Compound & Space group & Method & Remark & Energy of mixing from SrAuBi and SrAgBi in the P63mc structure [meV/atom] \\
\hline
Bi$_4$Au$_3$AgSr$_4$ & Cm & vdW-DF-cx & doubtful: it includes the strain energy of another functional's geometry & 0.939 \\